Calculations on monoclinic V4I3Br5 (space group No. 8) with LDA (remark: not the ground state) yield a largest spin moment on one atom of 2.954 μB. With r2SCAN+SOC, we obtain for orthorhombic Al4TaTi (space group No. 38) a volume of 15.8 Å³/atom.